Simulation summary

Q: What does r2SCAN give for a neutral H interstitial in AuBiOS in Cmme (32-atom cell)?
A: The DOS near EF (about ±0.4 eV) is 0.089 states/eV per atom.

Q: What does r2SCAN+SOC give for YScCu2Ga2 in P-3m1?
A: The DOS near EF (about ±0.4 eV) is 0.465 states/eV per atom.

Task: estimate the LDA result for Ti3GaC in R-3m.
Answer: DOS near EF (about ±0.4 eV) 0.690 states/eV per atom

Task: estimate the r2SCAN result for vanadium incorporated on the niobium sublattice (site 1 of 2) in niobium monocarbide in P63/mmc (1 in 24).
Answer: DOS near EF (about ±0.4 eV) 0.383 states/eV per atom

Task: estimate the r2SCAN result for Al2PN in P4/mmm.
Answer: DOS near EF (about ±0.4 eV) 0.143 states/eV per atom and energy of mixing ΔE_mix (reference states: AlN and AlP, both in space group Fm-3m) 648.4 meV/atom

Q: What does HSE06 give for bismuth incorporated on the germanium sublattice (Bi_Ge) in La3PdGa3Ge2 in P-62m (16.7% Bi)?
A: The DOS near EF (about ±0.4 eV) is 0.373 states/eV per atom.

Task: estimate the LDA result for copper incorporated on the nickel sublattice (Cu_Ni) in UNi4Zn in F-43m (1 in 16).
Answer: DOS near EF (about ±0.4 eV) 1.353 states/eV per atom

Q: What does vdW-DF2 give for Hf6Zn7 in R-3m?
A: The DOS near EF (about ±0.4 eV) is 0.855 states/eV per atom.

Q: What does PBEsol give for VZn2Ga in P4/mmm?
A: The DOS near EF (about ±0.4 eV) is 0.411 states/eV per atom.

Q: What does r2SCAN+SOC give for zirconium incorporated on the calcium sublattice (Zr_Ca) in CaAgZn4 in F-43m (1 in 4)?
A: The DOS near EF (about ±0.4 eV) is 0.408 states/eV per atom.

Task: estimate the r2SCAN+rVV10 result for Zr substituting for Hf in Hf2NbPd9 in P4/mmm (1 in 4).
Answer: DOS near EF (about ±0.4 eV) 0.745 states/eV per atom

Q: What does r2SCAN+rVV10 give for W3CrCN3 in P3m1?
A: The DOS near EF (about ±0.4 eV) is 0.506 states/eV per atom.

Q: What does PBEsol give for Fe substituting for Ru in Ta3Ru in Fm-3m (1 in 8)?
A: The DOS near EF (about ±0.4 eV) is 0.661 states/eV per atom.

Q: What does r2SCAN give for manganese incorporated on the chromium sublattice (Mn_Cr) in NiCr2Te4 in I41/amd (1 in 8) (remark: doubtful)?
A: The DOS near EF (about ±0.4 eV) is 0.524 states/eV per atom, the spin polarization around the Fermi energy is 41.31 %, the net magnetic moment of the simulation cell (spin only) is 20.07 Bohr magnetons and the maximum spin magnetic moment on a single atom is 3.909 Bohr magnetons.

Q: What does PBEsol give for La substituting for Ba in BaSrGe2 in Pmc21 (1 in 8)?
A: The DOS near EF (about ±0.4 eV) is 0.488 states/eV per atom.

Task: estimate the rev-vdW-DF2 result for Nb substituting for Hf (13-fold site) in Hf6RhSn2 in P-62m (1 in 18).
Answer: DOS near EF (about ±0.4 eV) 0.814 states/eV per atom